DFT results

CuGe2N3 in No. 36 | GGA-PBE | density of states within about 0.4 eV of the Fermi level: 0.048 states/eV per atom
HfW2Mo3N6 in No. 164, +2.25% biaxial strain in the (11-20) plane | GGA-PBEsol | density of states within about 0.4 eV of the Fermi level: 0.424 states/eV per atom | energy relative to the unstrained cell: 23.17 meV/atom | mean in-plane stress, positive in tension: 15.96 GPa
ScVZn2 in No. 123, spins alternating (110) planes | GGA-PBEsol | density of states within about 0.4 eV of the Fermi level: 0.788 states/eV per atom | largest spin moment on one atom: 1.449 μB | energy relative to the ferromagnetic start: -40.37 meV per V atom
Ru2PdNi2Si10 in R3m | vdW-DF-C09 | density of states within about 0.4 eV of the Fermi level: 0.323 states/eV per atom
TiTaNbO6 in No. 12 | DFT-LDA | density of states within about 0.4 eV of the Fermi level: 0.343 states/eV per atom
WGeSi in C2/m, -1.2% biaxial strain in the (010) plane | r2SCAN meta-GGA | density of states within about 0.4 eV of the Fermi level: 0.143 states/eV per atom | energy relative to the unstrained cell: 6.486 meV/atom | mean in-plane stress, positive in tension: -6.046 GPa
Ti5Nb2NiSi8 in Pm, +1% biaxial strain in the (001) plane | optB86b-vdW | density of states within about 0.4 eV of the Fermi level: 0.492 states/eV per atom
SnSi2CGe2 in P3m1, -2% uniaxial strain along [0001] | GGA-PBEsol (remark: doubtful) | density of states within about 0.4 eV of the Fermi level: 0.132 states/eV per atom
Hf2TiWSi8 in No. 21 | r2SCAN meta-GGA | density of states within about 0.4 eV of the Fermi level: 0.285 states/eV per atom
TiMo4Te6Se4 in No. 156 | vdW-DF-cx (remark: doubtful: the average over energy may be far from the value at the Fermi level itself, and can even change the other way) | density of states within about 0.4 eV of the Fermi level: 0.564 states/eV per atom
WMoAl10 in No. 149, at 4 GPa | PW91 | density of states within about 0.4 eV of the Fermi level: 0.176 states/eV per atom
MnSeO4 (manganese selenate) in No. 40 | rev-vdW-DF2 | density of states within about 0.4 eV of the Fermi level: 0.271 states/eV per atom | spin polarisation near the Fermi level: 75.96 % | largest spin moment on one atom: 2.440 μB | energy relative to the Pnma structure: -117.3 meV/atom [experimental value: MnSeO4 (β, ZnSO4 type, Pnma): ordered moment = 4.95 μB (for Mn, 5 K, neutron diffraction)]
HfSn3Se8 in Pm-3m, at 2 GPa | RPBE | density of states within about 0.4 eV of the Fermi level: 0.699 states/eV per atom
FeAu7 in No. 139 | GGA-PBEsol | density of states within about 0.4 eV of the Fermi level: 0.730 states/eV per atom | largest spin moment on one atom: 3.125 μB
WMoSi2C4 in P3m1, P3m1 order with 10% unlike pairs | GGA-PBEsol | density of states within about 0.4 eV of the Fermi level: 0.375 states/eV per atom | energy relative to the P3m1 order with 20% unlike pairs: 15.30 meV/atom
PbSi5Ge6 in No. 156 | DFT-LDA | density of states within about 0.4 eV of the Fermi level: 0.135 states/eV per atom
V2WMoS8 in No. 25, +0.75% biaxial strain in the (010) plane | PBE+D3(BJ) (remark: doubtful) | density of states within about 0.4 eV of the Fermi level: 0.456 states/eV per atom
MoNb7N8 in No. 10 | rSCAN | density of states within about 0.4 eV of the Fermi level: 0.472 states/eV per atom
HfTa in No. 141 | GGA-PBE | density of states within about 0.4 eV of the Fermi level: 1.573 states/eV per atom | energy relative to the Cmmm order: 0.382 meV/atom
TiMoSe4 in P-3m1, on the lattice of WMoSe4 | PBE+D3(BJ) | density of states within about 0.4 eV of the Fermi level: 0.317 states/eV per atom
La3Ni2 in R-3 | WC | density of states within about 0.4 eV of the Fermi level: 1.089 states/eV per atom
LiAg3O2 in No. 224 | r2SCAN+rVV10 | density of states within about 0.4 eV of the Fermi level: 0.482 states/eV per atom
LuLaRu6Si4 in No. 191, at 3 GPa | PW91 | density of states within about 0.4 eV of the Fermi level: 0.798 states/eV per atom
Sc2Fe17C3 in No. 166 | GGA-PBE | density of states within about 0.4 eV of the Fermi level: 0.884 states/eV per atom | spin polarisation near the Fermi level: -8.97 % | largest spin moment on one atom: 2.557 μB
ZrWSn2S8 in No. 12, +3.38% shear strain between [010] and [001] | DFT-LDA | density of states within about 0.4 eV of the Fermi level: 0.382 states/eV per atom | energy relative to the unstrained cell: 1.314 meV/atom | shear stress: 0.565 GPa
NaNb4O5F in No. 123, +2% biaxial strain in the (001) plane | GGA-PBEsol | density of states within about 0.4 eV of the Fermi level: 0.247 states/eV per atom | energy relative to the unstrained cell: 14.78 meV/atom | mean in-plane stress, positive in tension: 9.194 GPa
PtNiSi2 in Pm, +3% shear strain between [100] and [010] | r2SCAN meta-GGA | density of states within about 0.4 eV of the Fermi level: 0.278 states/eV per atom | energy relative to the unstrained cell: 3.559 meV/atom | shear stress: 2.771 GPa
TaNb5P6 in No. 174 | GGA-PBEsol (remark: doubtful) | density of states within about 0.4 eV of the Fermi level: 0.407 states/eV per atom
Zr8Al4CN3 in No. 164, on the lattice of Ti8Al4CN3 | WC | density of states within about 0.4 eV of the Fermi level: 0.449 states/eV per atom
KYZn6P5 in No. 107 | GGA-PBE (remark: doubtful) | density of states within about 0.4 eV of the Fermi level: 0.224 states/eV per atom
NbMo3S8 in No. 187, +3% biaxial strain in the (0001) plane, other dimensions held | GFN1-xTB (tight binding) (remark: doubtful: it relaxed to a cell whose proportions differ from the given one's by over 8%) | density of states within about 0.4 eV of the Fermi level: 0.253 states/eV per atom | energy relative to the unstrained cell: 17.09 meV/atom | mean in-plane stress, positive in tension: 4.882 GPa
PdNiSi2 in No. 6 | GGA-PBE | density of states within about 0.4 eV of the Fermi level: 0.311 states/eV per atom